Calculated properties

formula & space group & system & functional & remark & result \\
\hline
freestanding (011)-oriented ZrO$_{2}$ thin film 8 cation layers thick, cut from the ferroelectric orthorhombic Pca2_1 phase & - & polar axis c, at +3% biaxial strain, with 1 × (OH⁻ added on the positive face and H⁺ added on the negative face) per 40 Å² cell & PBEsol on r2SCAN+rVV10 geometries & not checked against measurements; includes the effect of the field from its faces' net charge & excess energy per surface area (mean of both faces, relative to the equally strained crystal and free H2O at 0 K) 1.075 J/m²; energy relative to the bulk monoclinic (P21/c) phase without strain and free H2O at 0 K 458.4 meV per cation \\
perovskite phase of SrTiO$_{3}$ & - & (110) film clamped to the lattice of SrVO3, space group Imm2, pseudocubic axes a ≤ b & PBEsol on r2SCAN+rVV10 geometries & not checked against measurements & average strontium Born charge along a 2.55 e; average Sr Born charge Z* parallel to b 2.55 e; average dynamical effective charge of strontium in the c direction 2.51 e; average titanium Born charge along a 7.20 e; average Ti Born charge Z* parallel to b 7.20 e; average dynamical effective charge of titanium in the c direction 7.38 e \\
O-covered Mo(110) (0.50 ML, threefold sites, 2×1) & - & Si atom (in C6H16NSi; bonded to 2 H and N, and to O of the surface) of reacted SiH3(NiPr2) (split into C6H16NSi (on O) and H (on Mo)), coverage 0.89 per nm² & r2SCAN+rVV10 & other products may be lower & length of the Si–H bond 1.48 Å; length of the Si–N bond 1.69 Å; adsorbate–surface Si–O bond length 1.70 Å; vertical offset Δz from the highest non-H atom of the pre-adsorption surface 1.9 Å \\
amorphous SiO2 with 4.1 OH per nm² & - & reaction O-H* + SiMe3(OEt) → O-SiMe3* + EtOH (first ligand exchange), 1.45 nm² cell & RPBE//r2SCAN+rVV10 & not checked against measurements; one patch of a glass that a learned potential made & energy of adsorption before reaction, with negative values for bound states -0.14 eV; E$_{rxn}$ (separated products vs. separated reactants) -0.06 eV; E$_{rxn}$ with the gaseous product still adsorbed, relative to the separated reactants -0.14 eV; E$_{des}$ (product) 0.08 eV \\
Pt$_{2}$PbO$_{4}$ & P$\bar{1}$ & r2SCAN structure, axes a < b < c & r2SCAN + spin-orbit coupling & - & average carrier speed at the Fermi level 3.41 ×10⁵ m/s \\
amorphous-phase InGaZnO$_{4}$ & - & Zn atom (bonded to 4 O; 3.71 Å from the defect) at an O vacancy holding two H (charge +2; as one H on metal and a hydroxyl; the missing O was bonded to 3 In and 1 Ga; nearest metals In at 2.1 Å, In at 2.2 Å, Ga at 2.3 Å, In at 2.4 Å and Ga at 3.4 Å) & LAK on r2SCAN geometries & such values missed their lab check; a learned potential made the glass & ⁶⁷Zn quadrupolar coupling constant C_Q 16.9 MHz \\
clean Rh(111) surface & - & C atom (bonded to H, C and N, and to Rh of the surface; one of 2 alike) of intact adsorbed pyrrole, coverage 1.01 per nm² & r2SCAN on r2SCAN+rVV10 geometries & - & ground-state q$_{Bader}$(C) 0.20 e; Bader atomic charge q(C) in the core-hole final state, hole charge counted -0.79 e; Bader electron gain ΔN of the adsorbate in response to core ionization (overestimates the transferred charge) 0.85 \\
clean W(110) surface & - & reaction Ta(NMe2)5 → Ta(NMe2)4* + NMe2* (Ta(NMe2)5 = pentakis(dimethylamido)tantalum) at a full inhibitor layer of aniline (bound by aniline → C6H6N* + ½ H2; 2.0 per nm²), 1.48 nm² cell, gas at 10 Pa & transition-state theory on r2SCAN+rVV10 & not checked against measurements; with estimated vibrations & log₁₀ of the Arrhenius prefactor for the surface reaction starting from the adsorbed state, in s⁻¹, at 250 °C 9.6; log k (base 10, k in s⁻¹) for the surface reaction from the adsorbed state at 250 °C -5.2 \\